Calculated properties

We ran PBEsol on HSE06 geometries on an iridium interstitial (Ir$_\text{i}$) in β-silicon nitride (P6$_3$/m, No. 176) (charge +2, spin 1/2, about Ci symmetry, nucleus: Si with 4 N at 1.71 to 1.76 Å, 3.51 Å from the atom with the most spin, mean of 2 alike) (remark: the isotropic part lacks core polarization) and found that its ²⁹Si a$_{iso}$ is 3.66 MHz and its silicon-29 dipolar hyperfine coupling constant (A∥ − A$_{iso}$)/2 is -0.48 MHz.
We ran rev-vdW-DF2 on the reaction Ru(Me-amd)2(CO)2* → Ru(Me-amd)2(CO)* + CO* on Al-terminated RuAl(100) precovered with 4.3 C2H5 per nm² (1.61 nm² cell, Me-amd: N,N'-dimethylacetamidinate) (remark: this method missed its lab check on clean surfaces' barriers; it binds differently on the clean surface) and found that its coverage-induced shift of the transition-state energy from its clean-surface value, both relative to the gas phase is 2.18 eV.
We ran LAK on r2SCAN geometries on an O atom (bonded to 3 Ga; 2.91 Å from the defect) at an O vacancy holding one H (charge +1; as H on metal; the missing O was bonded to 3 Ga; nearest metals Ga at 2.0 Å, Ga at 2.0 Å, Ga at 2.2 Å, Ga at 3.1 Å and Ga at 3.3 Å) in glassy Ga$_2$O$_3$ (remark: such values missed their lab check; a learned potential made the glass) and found that its C_Q (e²qQ/h) of ¹⁷O is 4.10 MHz.
We ran rev-vdW-DF2//r2SCAN+rVV10 on the etch step (*C)3CH + Cl(g) → (*C)3C• + HCl(g) (Cl• taking H) on diamond(111), with one H on each top C atom (0.88 nm² cell) (remark: r2SCAN+rVV10 missed its lab check on barriers; no saddle was found; semilocal DFT tends to lower or remove radicals' barriers; the gas has taken charge in one state, which semilocal DFT tends to put too low) and found that its activation barrier relative to the adsorbed state is 1.16 eV.